First-principles data

## (010) β-Ga2O3 hydroxylated to 5.8 bridging and 5.8 terminal OH/nm², surface Ga atom (bonded to 5 O, and to N of the adsorbate; 1.7 Å below the adsorbate-free surface's top heavy atom) beside the adsorbed product of the step O-H* + Ti(NMe2)4 → O-Ti(NMe2)3* + HNMe2, adsorbed at an areal density of 0.73/nm²
r2SCAN+rVV10 results
remark: the product may have lower forms
shortest bond length Ga-O: 1.92 Å
longest bond length Ga-O: 2.10 Å
bond length Ga-N (to the adsorbate): 2.08 Å